## B₆NP₅ (P3m1)
DFT-HSE06 results
calculated electronic band gap: 1.71 eV

## HfSeS (P2/m)
HSE06+D3(BJ) results
calculated electronic band gap: 1.28 eV

## MgRuSi₂O₆ (C2/m)
HSE03 results
calculated electronic band gap: 2.29 eV

## TiAuAl (Cmcm)
DFT-PBEsol results
calculated electronic band gap: 0.00 eV